Relaxed structures from a DFT study of H2O2 adsorbed on hydroxylated wurtzite ZnO(0001), with 5.6 bridging OH per nm²

They can include metastable forms and reference structures, such as a clean host or a free molecule. Learned potentials proposed many of the starting structures, and made any amorphous part.

A slab (H14O56Zn48), relaxed in r2SCAN+rVV10 with the first 54 atoms held:
118
Lattice="11.174 0 0 -5.587 9.677 0 0 0 29" pbc="T T F"
H 0.863 1.576 5
H 6.45 1.576 5
H 0.863 4.802 5
H 6.45 4.801 5
H 0.863 8.027 5
H 6.45 8.027 5
O 0.86 1.577 5.964
O 6.447 1.577 5.964
O 3.672 3.197 5.997
O 9.259 3.197 5.997
O 0.86 4.803 5.964
O 6.447 4.803 5.964
O -1.915 6.423 5.997
O 3.672 6.423 5.997
O 0.86 8.028 5.964
O 6.447 8.029 5.964
O -1.915 9.648 5.997
O 3.672 9.649 5.997
Zn 4.475 1.585 6.592
Zn 10.062 1.585 6.592
Zn 1.898 3.19 6.626
Zn 7.486 3.19 6.626
Zn -1.112 4.81 6.592
Zn 4.475 4.81 6.592
Zn -3.688 6.416 6.626
Zn 1.899 6.416 6.626
Zn -1.112 8.036 6.592
Zn 4.475 8.036 6.592
Zn -3.688 9.642 6.626
Zn 1.898 9.642 6.626
O 4.606 1.587 8.586
O 10.193 1.587 8.586
O 1.752 3.179 8.559
O 7.339 3.179 8.559
O -0.981 4.812 8.586
O 4.606 4.812 8.586
O 1.752 6.405 8.559
O 7.339 6.405 8.559
O -0.981 8.038 8.586
O 4.606 8.038 8.586
O -3.836 9.63 8.559
O 1.752 9.63 8.559
Zn 3.638 3.2 9.166
Zn 9.225 3.2 9.166
Zn -1.949 6.425 9.166
Zn 3.638 6.425 9.166
Zn -1.949 9.651 9.166
Zn 3.638 9.651 9.166
Zn 0.864 1.565 9.272
Zn 6.451 1.565 9.272
Zn 0.864 4.791 9.272
Zn 6.451 4.79 9.272
Zn 0.864 8.016 9.272
Zn 6.451 8.016 9.272
O 3.63 3.193 11.138
O 9.203 3.185 11.131
O -1.978 6.439 11.148
O 3.589 6.421 11.117
O 3.576 9.663 11.1
O 0.884 1.59 11.244
O 6.436 1.589 11.212
O 0.896 4.811 11.221
O 6.486 4.788 11.228
O 0.846 7.991 11.221
O 6.476 8.003 11.233
O -2.016 9.649 11.161
Zn 10.138 1.561 11.719
Zn -1.015 4.811 11.686
Zn 4.568 4.827 11.7
Zn 4.54 8.048 11.655
Zn 4.552 1.57 11.776
Zn -1.036 8.055 11.785
Zn 1.821 3.218 11.907
Zn 7.39 3.163 11.912
Zn 7.39 6.388 11.934
Zn -3.837 9.631 11.938
Zn 1.752 9.628 11.861
Zn 1.8 6.418 11.961
O -1.025 4.79 13.614
O 4.587 4.901 13.627
O 4.509 8.135 13.556
O 10.132 1.507 13.662
O 4.529 1.563 13.724
O -1.085 8.101 13.746
O 1.682 9.617 13.785
O 7.453 3.137 13.906
O 1.884 3.26 13.907
O 7.407 6.34 13.966
O 1.848 6.409 13.952
O -3.965 9.63 13.983
Zn -1.821 3.167 14.317
Zn 3.555 0.003 14.39
Zn 0.765 1.704 14.387
Zn 3.791 3.262 14.364
Zn -1.843 6.401 14.364
Zn 3.762 6.508 14.379
Zn 6.253 7.921 14.432
Zn 3.563 9.639 14.351
Zn 6.363 1.565 14.543
Zn 6.352 4.72 14.485
Zn 0.722 4.821 14.574
Zn 0.745 7.986 14.558
O -0.205 3.086 15.661
O 5.347 3.397 15.683
O -0.3 6.305 15.697
O 5.177 6.878 15.804
O 3.765 0.301 16.345
O 3.505 9.298 16.277
H 4.912 0.48 16.446
O 6.146 0.67 16.362
H 4.759 7.533 16.385
O 1.024 8.95 16.413
H 2.064 9.106 16.457
H -0.255 3.079 16.62
H 5.27 3.463 16.638
H -0.311 6.45 16.646
H 9.363 0.359 16.83
H -2.074 9.268 16.94

A slab (H14O56Zn48), relaxed in r2SCAN+rVV10 with the first 54 atoms held:
118
Lattice="11.174 0 0 -5.587 9.677 0 0 0 29" pbc="T T F"
H 0.863 1.576 5
H 6.45 1.576 5
H 0.863 4.802 5
H 6.45 4.801 5
H 0.863 8.027 5
H 6.45 8.027 5
O 0.86 1.577 5.964
O 6.447 1.577 5.964
O 3.672 3.197 5.997
O 9.259 3.197 5.997
O 0.86 4.803 5.964
O 6.447 4.803 5.964
O -1.915 6.423 5.997
O 3.672 6.423 5.997
O 0.86 8.028 5.964
O 6.447 8.029 5.964
O -1.915 9.648 5.997
O 3.672 9.649 5.997
Zn 4.475 1.585 6.592
Zn 10.062 1.585 6.592
Zn 1.898 3.19 6.626
Zn 7.486 3.19 6.626
Zn -1.112 4.81 6.592
Zn 4.475 4.81 6.592
Zn -3.688 6.416 6.626
Zn 1.899 6.416 6.626
Zn -1.112 8.036 6.592
Zn 4.475 8.036 6.592
Zn -3.688 9.642 6.626
Zn 1.898 9.642 6.626
O 4.606 1.587 8.586
O 10.193 1.587 8.586
O 1.752 3.179 8.559
O 7.339 3.179 8.559
O -0.981 4.812 8.586
O 4.606 4.812 8.586
O 1.752 6.405 8.559
O 7.339 6.405 8.559
O -0.981 8.038 8.586
O 4.606 8.038 8.586
O -3.836 9.63 8.559
O 1.752 9.63 8.559
Zn 3.638 3.2 9.166
Zn 9.225 3.2 9.166
Zn -1.949 6.425 9.166
Zn 3.638 6.425 9.166
Zn -1.949 9.651 9.166
Zn 3.638 9.651 9.166
Zn 0.864 1.565 9.272
Zn 6.451 1.565 9.272
Zn 0.864 4.791 9.272
Zn 6.451 4.79 9.272
Zn 0.864 8.016 9.272
Zn 6.451 8.016 9.272
O 3.596 0.001 11.123
O 3.614 3.174 11.12
O 9.223 3.204 11.125
O 3.61 6.383 11.138
O -2.016 6.456 11.122
O 0.848 1.544 11.211
O 0.884 4.802 11.212
O 6.459 4.813 11.23
O 0.908 8.029 11.244
O 6.442 7.986 11.215
O 3.578 9.669 11.162
O 6.478 1.578 11.251
Zn -1.033 4.849 11.669
Zn 4.537 8.03 11.691
Zn -1.027 8.057 11.658
Zn 4.565 1.591 11.769
Zn 10.142 1.594 11.778
Zn 4.56 4.766 11.767
Zn 1.793 3.156 11.861
Zn 7.409 3.22 11.892
Zn 1.806 6.393 11.914
Zn -3.822 9.602 11.868
Zn 7.366 6.408 11.983
Zn 1.777 9.648 11.984
O -1.02 4.982 13.587
O 4.442 8.02 13.616
O -1.013 8.151 13.58
O 4.588 1.568 13.716
O 10.138 1.645 13.739
O 4.514 4.68 13.704
O 1.741 3.112 13.797
O -3.847 9.517 13.831
O 7.524 3.282 13.855
O 1.811 6.349 13.943
O 7.394 6.418 13.983
O 1.738 9.653 14.085
Zn 3.736 6.35 14.329
Zn -1.964 9.666 14.278
Zn 6.411 1.746 14.44
Zn -1.76 3.345 14.355
Zn 0.765 4.712 14.375
Zn -1.864 6.555 14.36
Zn 0.726 7.928 14.447
Zn 3.705 9.664 14.382
Zn 0.797 1.438 14.494
Zn 3.629 3.121 14.522
Zn 6.303 4.78 14.624
Zn 6.205 7.977 14.57
O 5.279 6.38 15.701
O 5.26 9.536 15.694
O 5.699 3.123 15.756
O -0.431 6.857 15.816
O -0.323 3.756 15.865
O 3.767 0.185 16.315
H 3.5 1.23 16.415
O 1.572 2.02 16.385
O 2.964 2.517 16.352
H 1.003 2.838 16.439
H -0.596 4.498 16.419
H 5.13 6.405 16.65
H -0.687 7.409 16.562
H 5.237 9.661 16.646
H 5.584 3.051 16.707
H -2.532 9.402 16.771

A slab (H14O56Zn48), relaxed in r2SCAN+rVV10 with the first 54 atoms held:
118
Lattice="11.174 0 0 -5.587 9.677 0 0 0 29" pbc="T T F"
H 0.863 1.576 5
H 6.45 1.576 5
H 0.863 4.802 5
H 6.45 4.801 5
H 0.863 8.027 5
H 6.45 8.027 5
O 0.86 1.577 5.964
O 6.447 1.577 5.964
O 3.672 3.197 5.997
O 9.259 3.197 5.997
O 0.86 4.803 5.964
O 6.447 4.803 5.964
O -1.915 6.423 5.997
O 3.672 6.423 5.997
O 0.86 8.028 5.964
O 6.447 8.029 5.964
O -1.915 9.648 5.997
O 3.672 9.649 5.997
Zn 4.475 1.585 6.592
Zn 10.062 1.585 6.592
Zn 1.898 3.19 6.626
Zn 7.486 3.19 6.626
Zn -1.112 4.81 6.592
Zn 4.475 4.81 6.592
Zn -3.688 6.416 6.626
Zn 1.899 6.416 6.626
Zn -1.112 8.036 6.592
Zn 4.475 8.036 6.592
Zn -3.688 9.642 6.626
Zn 1.898 9.642 6.626
O 4.606 1.587 8.586
O 10.193 1.587 8.586
O 1.752 3.179 8.559
O 7.339 3.179 8.559
O -0.981 4.812 8.586
O 4.606 4.812 8.586
O 1.752 6.405 8.559
O 7.339 6.405 8.559
O -0.981 8.038 8.586
O 4.606 8.038 8.586
O -3.836 9.63 8.559
O 1.752 9.63 8.559
Zn 3.638 3.2 9.166
Zn 9.225 3.2 9.166
Zn -1.949 6.425 9.166
Zn 3.638 6.425 9.166
Zn -1.949 9.651 9.166
Zn 3.638 9.651 9.166
Zn 0.864 1.565 9.272
Zn 6.451 1.565 9.272
Zn 0.864 4.791 9.272
Zn 6.451 4.79 9.272
Zn 0.864 8.016 9.272
Zn 6.451 8.016 9.272
O 9.178 3.148 11.143
O 3.621 3.22 11.13
O -1.965 6.399 11.114
O 3.6 6.422 11.137
O 3.594 9.613 11.138
O -2.009 9.659 11.13
O 6.477 1.578 11.226
O 0.873 4.801 11.205
O 6.473 4.766 11.219
O 6.477 8.032 11.249
O 0.858 8.058 11.207
O 0.872 1.6 11.251
Zn 10.126 1.537 11.747
Zn 4.57 1.59 11.689
Zn -1.032 4.769 11.691
Zn -1.043 8.036 11.69
Zn 4.58 4.827 11.751
Zn 4.556 8.023 11.759
Zn 1.817 3.228 11.906
Zn 1.754 6.436 11.87
Zn 7.394 6.372 11.87
Zn -3.803 9.665 11.927
Zn 7.374 3.174 11.985
Zn 1.783 9.644 11.957
O 4.516 1.6 13.612
O -1.048 4.709 13.616
O -1.133 8.032 13.611
O 10.132 1.426 13.701
O 4.6 4.888 13.69
O 4.607 7.976 13.711
O 7.449 6.333 13.837
O 1.683 6.463 13.824
O 1.868 3.295 13.905
O 1.758 9.631 13.929
O 1.762 0.04 13.999
O 7.41 3.151 13.987
Zn 9.32 3.098 14.342
Zn 3.776 3.246 14.346
Zn -1.844 6.355 14.304
Zn 3.562 6.411 14.28
Zn 6.467 7.96 14.293
Zn -1.876 9.668 14.335
Zn 0.765 1.729 14.393
Zn 0.695 4.848 14.547
Zn 0.633 8.043 14.546
Zn 3.644 9.532 14.482
Zn 6.258 1.56 14.589
Zn 6.358 4.792 14.67
O -0.218 3.076 15.672
O 5.288 3.155 15.719
O -0.293 6.376 15.664
O -0.321 9.63 15.693
O 6.005 5.935 16.346
O 3.495 6.388 16.314
O 6.354 7.379 16.266
O 4.095 8.984 16.314
H 4.462 6.092 16.463
H 3.525 7.364 16.505
H 5.525 7.859 16.53
H -0.267 2.999 16.629
H -0.419 6.351 16.617
H -0.441 9.616 16.646
H 5.175 3.228 16.671
H 3.879 9.601 17.017

A slab (H14O56Zn48), relaxed in r2SCAN+rVV10 with the first 54 atoms held:
118
Lattice="11.174 0 0 -5.587 9.677 0 0 0 29" pbc="T T F"
H 0.863 1.576 5
H 6.45 1.576 5
H 0.863 4.802 5
H 6.45 4.801 5
H 0.863 8.027 5
H 6.45 8.027 5
O 0.86 1.577 5.964
O 6.447 1.577 5.964
O 3.672 3.197 5.997
O 9.259 3.197 5.997
O 0.86 4.803 5.964
O 6.447 4.803 5.964
O -1.915 6.423 5.997
O 3.672 6.423 5.997
O 0.86 8.028 5.964
O 6.447 8.029 5.964
O -1.915 9.648 5.997
O 3.672 9.649 5.997
Zn 4.475 1.585 6.592
Zn 10.062 1.585 6.592
Zn 1.898 3.19 6.626
Zn 7.486 3.19 6.626
Zn -1.112 4.81 6.592
Zn 4.475 4.81 6.592
Zn -3.688 6.416 6.626
Zn 1.899 6.416 6.626
Zn -1.112 8.036 6.592
Zn 4.475 8.036 6.592
Zn -3.688 9.642 6.626
Zn 1.898 9.642 6.626
O 4.606 1.587 8.586
O 10.193 1.587 8.586
O 1.752 3.179 8.559
O 7.339 3.179 8.559
O -0.981 4.812 8.586
O 4.606 4.812 8.586
O 1.752 6.405 8.559
O 7.339 6.405 8.559
O -0.981 8.038 8.586
O 4.606 8.038 8.586
O -3.836 9.63 8.559
O 1.752 9.63 8.559
Zn 3.638 3.2 9.166
Zn 9.225 3.2 9.166
Zn -1.949 6.425 9.166
Zn 3.638 6.425 9.166
Zn -1.949 9.651 9.166
Zn 3.638 9.651 9.166
Zn 0.864 1.565 9.272
Zn 6.451 1.565 9.272
Zn 0.864 4.791 9.272
Zn 6.451 4.79 9.272
Zn 0.864 8.016 9.272
Zn 6.451 8.016 9.272
O 3.582 3.199 11.11
O -1.963 6.407 11.132
O 3.604 6.409 11.134
O -1.991 9.647 11.127
O 3.626 9.663 11.14
O 0.852 1.548 11.221
O 6.47 1.554 11.237
O 9.158 3.191 11.153
O 0.858 4.826 11.216
O 6.464 4.815 11.243
O 0.898 8.015 11.218
O 6.486 8.035 11.219
Zn 4.543 1.593 11.685
Zn 4.545 4.788 11.719
Zn -1.015 8.037 11.691
Zn 4.573 8.028 11.682
Zn 10.142 1.605 11.787
Zn -1.032 4.787 11.764
Zn 1.752 3.186 11.866
Zn 7.343 3.184 11.932
Zn 1.795 6.408 11.945
Zn 7.406 6.44 11.906
Zn 1.816 9.608 11.909
Zn -3.792 9.645 11.95
O 4.522 1.653 13.611
O 4.578 7.998 13.608
O -1.01 8.07 13.613
O 10.102 1.649 13.744
O 4.532 4.728 13.664
O -1.061 4.756 13.703
O 1.683 3.186 13.794
O 1.848 6.415 13.941
O -3.714 6.475 13.905
O -3.743 9.636 13.946
O 1.865 9.569 13.91
O 7.209 3.179 13.973
Zn 3.754 0.006 14.328
Zn 3.752 6.393 14.323
Zn 3.768 9.617 14.346
Zn 6.306 1.449 14.373
Zn 3.562 3.184 14.359
Zn 9.145 3.213 14.425
Zn 6.341 4.921 14.389
Zn -1.809 6.44 14.355
Zn 0.762 4.823 14.525
Zn 0.749 1.543 14.557
Zn 0.719 8.012 14.588
Zn 6.313 8.035 14.572
O 5.365 0.107 15.658
O 5.371 6.293 15.665
O -0.274 6.54 15.691
O 5.296 9.512 15.693
O 3.45 2.856 16.283
O -1.847 3.547 16.344
O 1.029 2.479 16.421
O 0.558 3.87 16.372
H 2.106 2.659 16.451
H -0.546 3.709 16.456
H 10.869 0.005 16.639
H 5.174 0.351 16.568
H 5.328 6.288 16.625
H -0.36 6.461 16.645
H 3.74 3.576 16.848
H 9.029 2.855 16.938

A slab (H14O56Zn48), relaxed in r2SCAN+rVV10 with the first 54 atoms held:
118
Lattice="11.174 0 0 -5.587 9.677 0 0 0 29" pbc="T T F"
H 0.863 1.576 5
H 6.45 1.576 5
H 0.863 4.802 5
H 6.45 4.801 5
H 0.863 8.027 5
H 6.45 8.027 5
O 0.86 1.577 5.964
O 6.447 1.577 5.964
O 3.672 3.197 5.997
O 9.259 3.197 5.997
O 0.86 4.803 5.964
O 6.447 4.803 5.964
O -1.915 6.423 5.997
O 3.672 6.423 5.997
O 0.86 8.028 5.964
O 6.447 8.029 5.964
O -1.915 9.648 5.997
O 3.672 9.649 5.997
Zn 4.475 1.585 6.592
Zn 10.062 1.585 6.592
Zn 1.898 3.19 6.626
Zn 7.486 3.19 6.626
Zn -1.112 4.81 6.592
Zn 4.475 4.81 6.592
Zn -3.688 6.416 6.626
Zn 1.899 6.416 6.626
Zn -1.112 8.036 6.592
Zn 4.475 8.036 6.592
Zn -3.688 9.642 6.626
Zn 1.898 9.642 6.626
O 4.606 1.587 8.586
O 10.193 1.587 8.586
O 1.752 3.179 8.559
O 7.339 3.179 8.559
O -0.981 4.812 8.586
O 4.606 4.812 8.586
O 1.752 6.405 8.559
O 7.339 6.405 8.559
O -0.981 8.038 8.586
O 4.606 8.038 8.586
O -3.836 9.63 8.559
O 1.752 9.63 8.559
Zn 3.638 3.2 9.166
Zn 9.225 3.2 9.166
Zn -1.949 6.425 9.166
Zn 3.638 6.425 9.166
Zn -1.949 9.651 9.166
Zn 3.638 9.651 9.166
Zn 0.864 1.565 9.272
Zn 6.451 1.565 9.272
Zn 0.864 4.791 9.272
Zn 6.451 4.79 9.272
Zn 0.864 8.016 9.272
Zn 6.451 8.016 9.272
O 3.596 3.177 11.145
O 9.172 3.184 11.117
O -1.948 6.426 11.146
O 3.605 6.415 11.128
O 3.596 9.632 11.101
O 0.903 1.595 11.234
O 6.419 1.634 11.204
O 0.9 4.809 11.234
O 6.478 4.799 11.222
O 0.838 8.015 11.222
O 6.486 8.005 11.239
O -2.01 9.62 11.164
Zn 10.149 1.577 11.651
Zn -1.022 4.784 11.695
Zn 4.569 4.792 11.7
Zn 4.565 8.031 11.679
Zn 4.535 1.556 11.775
Zn -1.043 8.04 11.835
Zn 1.746 9.675 11.788
Zn 1.798 6.438 11.914
Zn 7.418 6.379 11.921
Zn 1.802 3.21 11.957
Zn 7.379 3.192 11.96
Zn -3.828 9.641 11.953
O 10.139 1.49 13.561
O -1.006 4.678 13.614
O 4.542 4.802 13.627
O 4.548 8.068 13.615
O 7.3 0.071 13.71
O 4.486 1.501 13.712
O -1.036 8.035 13.81
O 7.424 3.202 13.945
O 7.489 6.333 13.918
O 1.845 6.495 13.926
O 1.802 3.262 14.006
O -3.969 9.627 13.984
Zn 3.583 9.638 14.2
Zn 3.761 6.434 14.323
Zn 9.325 3.09 14.378
Zn 3.74 3.175 14.394
Zn -1.777 6.308 14.42
Zn 6.345 7.883 14.38
Zn 6.314 1.631 14.544
Zn 0.69 1.665 14.478
Zn 0.757 4.914 14.466
Zn 0.831 8.147 14.47
Zn -2.033 9.617 14.479
Zn 6.298 4.782 14.593
O 5.382 6.513 15.644
O 5.299 3.277 15.697
O -0.603 2.483 15.868
O -0.419 5.82 15.852
O 3.553 9.54 16.221
O 6.19 0.542 16.321
O 1.111 8.829 16.318
O 3.727 0.299 16.366
H -0.087 6.504 16.446
H 2.57 9.284 16.414
H 5.152 0.4 16.467
H -0.331 3.151 16.506
H 9.356 0.74 16.572
H 5.23 3.128 16.644
H 5.272 6.636 16.591
H -2.233 9.339 16.98

A slab (H12O54Zn48), relaxed in r2SCAN+rVV10 with the first 54 atoms held:
114
Lattice="11.174 0 0 -5.587 9.677 0 0 0 29" pbc="T T F"
H 0.863 1.576 5
H 6.45 1.576 5
H 0.863 4.802 5
H 6.45 4.801 5
H 0.863 8.027 5
H 6.45 8.027 5
O 0.86 1.577 5.964
O 6.447 1.577 5.964
O 3.672 3.197 5.997
O 9.259 3.197 5.997
O 0.86 4.803 5.964
O 6.447 4.803 5.964
O -1.915 6.423 5.997
O 3.672 6.423 5.997
O 0.86 8.028 5.964
O 6.447 8.029 5.964
O -1.915 9.648 5.997
O 3.672 9.649 5.997
Zn 4.475 1.585 6.592
Zn 10.062 1.585 6.592
Zn 1.898 3.19 6.626
Zn 7.486 3.19 6.626
Zn -1.112 4.81 6.592
Zn 4.475 4.81 6.592
Zn -3.688 6.416 6.626
Zn 1.899 6.416 6.626
Zn -1.112 8.036 6.592
Zn 4.475 8.036 6.592
Zn -3.688 9.642 6.626
Zn 1.898 9.642 6.626
O 4.606 1.587 8.586
O 10.193 1.587 8.586
O 1.752 3.179 8.559
O 7.339 3.179 8.559
O -0.981 4.812 8.586
O 4.606 4.812 8.586
O 1.752 6.405 8.559
O 7.339 6.405 8.559
O -0.981 8.038 8.586
O 4.606 8.038 8.586
O -3.836 9.63 8.559
O 1.752 9.63 8.559
Zn 3.638 3.2 9.166
Zn 9.225 3.2 9.166
Zn -1.949 6.425 9.166
Zn 3.638 6.425 9.166
Zn -1.949 9.651 9.166
Zn 3.638 9.651 9.166
Zn 0.864 1.565 9.272
Zn 6.451 1.565 9.272
Zn 0.864 4.791 9.272
Zn 6.451 4.79 9.272
Zn 0.864 8.016 9.272
Zn 6.451 8.016 9.272
O 3.58 3.178 11.122
O 3.593 6.375 11.146
O -1.982 6.458 11.136
O 3.638 9.63 11.127
O -1.981 9.663 11.116
O 0.866 1.569 11.197
O 6.501 1.574 11.239
O 9.17 3.185 11.152
O 0.85 4.848 11.206
O 0.872 8.012 11.231
O 6.47 8.031 11.213
O 6.459 4.796 11.267
Zn 4.571 1.58 11.697
Zn 10.16 1.578 11.749
Zn -1.048 4.819 11.694
Zn 4.565 7.994 11.692
Zn 4.536 4.761 11.753
Zn -1.032 8.076 11.762
Zn 1.732 3.206 11.855
Zn 7.385 6.441 11.907
Zn 1.825 9.604 11.88
Zn -3.791 9.657 11.919
Zn 7.375 3.188 11.972
Zn 1.785 6.413 11.973
O 4.646 1.633 13.622
O -1.145 4.846 13.621
O 4.565 7.902 13.624
O 10.168 1.567 13.681
O 4.503 4.622 13.716
O -1.07 8.176 13.699
O 1.636 3.286 13.784
O 7.398 6.473 13.92
O -3.786 9.65 13.857
O 1.922 9.553 13.862
O 1.81 6.419 13.977
O 7.351 3.192 14.081
Zn 3.487 3.053 14.286
Zn -1.858 6.512 14.31
Zn 3.822 9.578 14.301
Zn 6.421 1.432 14.371
Zn -1.836 3.181 14.351
Zn 6.321 4.893 14.416
Zn 3.723 6.314 14.363
Zn 3.684 0.137 14.505
Zn 0.627 4.832 14.541
Zn 6.331 8.093 14.478
Zn 0.709 8.046 14.58
Zn 0.817 1.607 14.695
O 5.563 0.07 15.716
O 2.797 1.714 15.71
O -0.294 3.24 15.73
O 5.296 6.165 15.732
O -0.304 6.459 15.698
O 5.353 9.524 15.702
H 5.214 9.368 16.64
H 5.568 0.143 16.673
H 2.946 1.804 16.655
H -0.422 3.295 16.68
H 5.182 6.01 16.673
H -0.429 6.444 16.65
